First-principles data

| Compound | Space group | System | Functional | Result |
|---|---|---|---|---|
| Ag2HgGeSeS3 | Cm | Pd on Ag's site | r2SCAN, against HSE06's band edges | donor transition level below the conduction band minimum 0.45 eV; min(E_T − E_V, E_C − E_T) for the deepest defect level 0.45 eV; acceptor CTL w.r.t. VBM 1.00 eV; classical energy barrier to non-radiative capture at the defect 0.11 eV; peak position of the acceptor luminescence band 0.33 eV |
| CaPt | Cmcm, no. 63 | - | r2SCAN meta-GGA | D_calc 8.58 g/cm³; formation energy ΔE_cp relative to the most competing phases 33 meV atom⁻¹; atomisation energy per atom 4.82 eV per atom; electronic density of states at the Fermi level N(E_F) 0.13 per eV per atom |
| Ba3Rh2Zn7 | I4/mmm | - | r2SCAN meta-GGA | elongation of the Wulff shape 1; equilibrium crystal shape (ECS) flatness 1.75; fractional area of the dominant set of symmetry-equivalent faces on the Wulff polyhedron 45 %; surface energy weighted by Wulff facet area fractions 0.58 J/m^2; nanoparticle formation energy (size 5 nm) -0.174 eV per atom; sphericity of the Wulff shape 0.87 |
| HfVGe | P4/nmm | - | DFT (PBEsol) | bulk modulus K 168 GPa |